Calculated properties

Calculations on Na2CdSiSe4 (I-4) with OFR2 yield a me* of 0.24 m_0.